First-principles data

Ti6RuAlC4 (P-6m2) by DFT (r2SCAN) -> lattice constant a 3.048 Å, lattice constant c 18.22 Å, density 5.246 g/cm³, mean distance to the nearest neighbour 2.214 Å